DFT results

PBE predicts that GeSi4 [C2/m, no. 12] has a direction-averaged hole mass mh (harmonic mean) of 0.194 m₀.

LDA gives In2GaP3 [Cm] (-0.5% biaxial strain in the (001) plane) a direction-averaged hole mass mh (harmonic mean) of 0.156 m₀, an E_strain of 0.621 meV per atom and a ⟨σ∥⟩ (tension positive) of -0.811 GPa.

PBEsol gives a sheet of Sc2BiSbSe4Te2 (+1% biaxial strain in its plane) a direction-averaged hole mass mh (harmonic mean) of 0.396 m₀, an E_strain of 1.441 meV per atom and an average in-plane stress σ2D (+ tensile, − compressive) of 0.864 N/m.

PBE predicts that Ti2SiN4 [Cc, no. 9] (remark: doubtful: it relaxed to a cell whose proportions differ from the given one's by over 8%) has a direction-averaged hole mass mh (harmonic mean) of 2.091 m₀.